Calculations on a neutral germanium vacancy defect (site 3 of 5) in Ba7Al4Ge9 in Fmm2 (40-atom cell, from the pure elements) with GGA-PBEsol yield an E_f of 1.71 eV.
Calculations on a neutral gold vacancy defect (site 4 of 5) in Au5GaSn4 in P1 (30-atom cell, from the pure elements) with HSE (remark: doubtful: it includes the strain energy of another functional's geometry) yield an E_f of 0.61 eV.
Calculations on a neutral V vacancy in V2W3N5 in P-6m2 (40-atom cell, from the pure elements) with PET-OMAD-S (machine-learned potential) yield an E_f of 2.67 eV.
With vdW-DF-C09, we obtain for the neutral nitrogen interstitial in Ta2Ge in I4/mcm (24-atom cell, Ta-rich) (remark: doubtful: it includes the strain energy of another functional's geometry) an E_f of -1.31 eV.
With HSE, we obtain for a neutral C vacancy in monoclinic BaCO3 in P21/m (40-atom cell, from the pure elements) an E_f of 6.87 eV.
With HSE, we obtain for neutral magnesium on the lanthanum site in MgLa2YO in P4/mmm (30-atom cell, from the pure elements) (remark: doubtful: it includes the strain energy of another functional's geometry) an E_f of 1.06 eV.
With r2SCAN+SOC, we obtain for a neutral zirconium vacancy defect (site 2 of 2) in Zr4InSiC2 in P-6m2 (32-atom cell, from the pure elements) an E_f of 5.07 eV.
Calculations on a neutral native aluminum interstitial in RuPt2CuAl2 in P-4m2 (24-atom cell, from the pure elements) with HSE (remark: doubtful: it includes the strain energy of another functional's geometry) yield an E_f of -3.60 eV.
With HSE, we obtain for a neutral tantalum vacancy defect in TaRuPt2 in P4/mmm (32-atom cell, from the pure elements) (remark: doubtful: it includes the strain energy of another functional's geometry) an E_f of 3.88 eV.
Calculations on a neutral lanthanum vacancy defect (13-fold site) in La3ZnO in Imma (30-atom cell, from the pure elements) with MACE-MPA-0 (machine-learned potential) (remark: doubtful: a label or description may not fit the structure that was computed) yield an E_f of 1.04 eV.
Calculations on neutral indium on the iridium site in IrInO4 in P2/c (24-atom cell, from the pure elements) with vdW-DF2 (remark: doubtful: it includes the strain energy of another functional's geometry) yield an E_f of -0.58 eV.
Calculations on a neutral scandium vacancy defect in ScTiMn4 in F-43m (24-atom cell, from the pure elements) with MACE-MPA-0 (machine-learned potential) yield an E_f of 3.60 eV.
Calculations on the neutral oxygen interstitial in Hf4Zr3N7 in C2/m (42-atom cell, from the pure elements) with GGA-PBEsol yield an E_f of -0.53 eV.
Calculations on a neutral Mg vacancy in Mg2Pd9In in P4/mmm (24-atom cell, from the pure elements) with HSE (remark: doubtful: it includes the strain energy of another functional's geometry) yield an E_f of 3.63 eV.
Calculations on the neutral oxygen interstitial in V2ReMoS8 in Pmm2 (24-atom cell, from the pure elements) with rVV10 yield an E_f of 1.36 eV.
Calculations on neutral niobium on the zirconium site (site 2 of 2) in Hf2Zr5NbN8 in P2/m (32-atom cell, from the pure elements) with r2SCAN+D3(BJ) (remark: doubtful: it includes the strain energy of another functional's geometry) yield an E_f of 1.74 eV.
Calculations on a neutral native bromine interstitial in WCl3Br in Immm (30-atom cell, from the pure elements) with rev-vdW-DF2 yield an E_f of 1.00 eV.
Calculations on a neutral C vacancy (next to 1 Hf, 3 W and 2 Zr) in HfZrW2C4 in C2/m (32-atom cell, from the pure elements) with r²SCAN yield an E_f of 0.50 eV.
With r²SCAN, we obtain for a neutral zirconium vacancy defect (site 2 of 3) in Hf5Zr3C8 in P3m1 (48-atom cell, from the pure elements) an E_f of 8.03 eV.
With r²SCAN, we obtain for neutral cobalt on the vanadium site in MgVCo2 in P4/mmm (32-atom cell, from the pure elements) (remark: doubtful) an E_f of 0.74 eV.
Calculations on a neutral tellurium vacancy defect (site 1 of 3) in Pb4SeTe3 in C2/m (48-atom cell, from the pure elements) with GGA-PBEsol yield an E_f of 2.12 eV.
Calculations on the neutral carbon interstitial in Sr2CuNi3Sb4 in P-4m2 (30-atom cell, from the pure elements) with HSE (remark: doubtful: it includes the strain energy of another functional's geometry) yield an E_f of 2.99 eV.
With N12, we obtain for neutral copper on the arsenic site in RbNaCuAs in P21/m (32-atom cell, from the pure elements) an E_f of 3.28 eV.
Calculations on a neutral native gallium interstitial in Ga4NP2As in P3m1 (32-atom cell, from the pure elements) with GGA-PBEsol (remark: doubtful: a reported test of magnetic order or of stability may not show what is said of it) yield an E_f of 0.88 eV.